Ru (P63/mmc), Ti-N pair (Ti on Ru's site and interstitial N), 96-site supercell
functional: PBEsol on rescaled r2SCAN geometries
remark: not checked against measurements; only an order of magnitude, with no vibrational entropy
base-10 logarithm of the mass-action constant for pair formation at 100 °C (dilute solution, concentrations per host atom): 13.3
base-10 logarithm of the mass-action constant for pair formation at 400 °C (dilute solution, concentrations per host atom): 7.7